HfZrN (#65), -2.4% biaxial strain in the (100) plane
functional: PBE
a-axis length: 7.654 angstrom
unit-cell parameter b: 7.500 angstrom
lattice parameter c: 3.201 angstrom
crystal density: 10.26 g/cm^3
mean nearest-neighbour distance: 2.225 angstrom
shortest Zr–neighbor distance in the first coordination shell: 2.214 angstrom

Ga3PAs2 (#119)
functional: r2SCAN
remark: without LO-TO splitting
highest phonon wavenumber at q = 0 (without LO–TO splitting): 355 cm-1

MgCdZnO3 (#156)
functional: PBEsol
crystal density: 5.232 g/cm^3
mean nearest-neighbour distance: 1.999 angstrom
a-axis length: 3.318 angstrom
lattice parameter c: 8.325 angstrom
average O-site bond length (4 nearest neighbors): 2.054 angstrom

Hf2Ag (#139)
functional: optB86b-vdW
heat of formation: -0.13 eV per atom

Cd4SSe2Te (Cm), -3% uniaxial strain along [010]
functional: Stillinger-Weber (force field)
strain energy per atom: 5.841 meV/atom
σ (uniaxial, tension positive): -2.230 GPa

In3ScO6 (#155)
functional: SCAN
remark: doubtful: it includes the strain energy of another functional's geometry
heat of formation: -2.35 eV per atom

PbPS3, 2D sheet
functional: LDA
remark: doubtful: it includes the strain energy of another functional's geometry
heat of formation: -0.44 eV per atom

KLaZr2O6 (#123)
functional: LDA
calculated energy gap: 2.98 eV

In2GaAl2Sb5 (#44)
functional: PBEsol
cell volume per atom: 31.2 Å3/atom

In2Ga2SSe3 (#156), -3% uniaxial strain along [11-20]
functional: PBEsol+D3
strain energy per atom: 5.284 meV/atom
σ (uniaxial, tension positive): -2.285 GPa

ordered In0.5Ga0.5Te (#140), +0.8% uniaxial strain along [001]
functional: PBE
calculated energy gap: 0.00 eV

LaLuAl2O6 (#155)
functional: PBEsol
remark: without LO-TO splitting
highest phonon wavenumber at q = 0 (without LO–TO splitting): 759 cm-1

Na2Nb4O11 (#12)
functional: SevenNet-0+D3(BJ) (machine-learned potential)
softest optical mode frequency at q = 0 (negative if unstable): 72.65 cm-1

ordered In0.5Al0.5N (#8), +3% uniaxial strain along [100]
functional: HSE06+D3(BJ)
calculated energy gap: 2.46 eV
expt.: In0.5Al0.5N (alloy, wurtzite, P63mc): optical gap = 2.56 eV (film, sputtered on sapphire, degenerate n-type 10^20-10^21 cm-3, Burstein-Moss shifted)

InGaSSe, 2D sheet
functional: PBE
a-axis length: 3.846 angstrom
mean nearest-neighbour distance: 2.530 angstrom
height difference Δz between the highest and lowest atoms: 5.046 angstrom
shortest S–neighbor distance in the first coordination shell: 2.438 angstrom
d_max from S to its first coordination shell: 2.438 angstrom

anduoite (RuAs2), -0.75% uniaxial strain along [010]
functional: r2SCAN
calculated energy gap: 0.60 eV
expt.: unstrained RuAs2 (Pnnm): optical gap = 0.8 eV (300 K, direct, approximate)